Simulation summary

Ba3PtAl10O20 (C2/m), holes in the valence band / HSE06 + spin-orbit coupling / S (300 K, doping 1e+18 cm⁻³): 674 μV/K / S (300 K, doping 1e+19 cm⁻³): 476 μV/K / S (300 K, doping 1e+20 cm⁻³): 276 μV/K / S (300 K, doping 1e+21 cm⁻³): 64 μV/K